Simulation summary

When BeCN₂ (space group I-42d) (under 6 GPa) is calculated with r2SCAN0, the computed band gap is 6.70 eV.
We ran rev-vdW-DF2 on 2H-tantalum disulfide ((0001)-plane biaxial strain: -3%) and found that its density of states within about 0.2 eV of the Fermi level is 0.728 states/eV per atom, its energy relative to the unstrained cell is 31.37 meV/atom and its mean in-plane stress, positive in tension is -9.375 GPa.
When Ge₃S₅Te (space group P31m) is calculated with r2SCAN+rVV10, the hole mass (harmonic mean over directions) is 0.546 m_e.
We ran PBEsol on BaIn₂P₂ (space group R-3m) and found that its energy of formation is -0.60 eV/atom.
When CaAgZnSi₂ (space group I-4m2) is calculated with PBEsol, the energy of formation is -0.36 eV/atom.
When enargite-type copper thiophosphate (-1.5% biaxial strain parallel to (010), zero out-of-plane strain) is calculated with HSE06, the computed band gap is 2.33 eV.
We ran vdW-DF-cx on Ti₃MoGe₂ (space group P-3m1) and found that its energy of formation is -0.54 eV/atom.
When TiPt₂S₃Se₃ (space group P3m1) ((0001)-plane biaxial strain: -3%) is calculated with rVV10 (remark: without LO-TO splitting), the top optical phonon is 331 cm-1.